Computed values

At the DFT (PBEsol) level, ZnNiGe [P4/nmm, No. 129] shows a density of states within about 0.2 eV of the Fermi level of 0.536 states/eV per atom, a shear modulus (Hill average) of 41.65 GPa, a Young's modulus (Hill average) of 112.1 GPa, an elastic constant C11 of 176.8 GPa, an elastic constant C12 of 62.47 GPa and an elastic constant C13 of 99.66 GPa.